DFT results

## Al5W (P6322), Al-rich by 0.2 at.%
r²SCAN + dilute-defect thermodynamics results
remark: this method missed its lab check on diffusion in compounds; a lower path may exist; may depend on the cell's size
effective activation energy of W interstitial diffusion along the c axis at 300 °C (formation + migration): 8.81 eV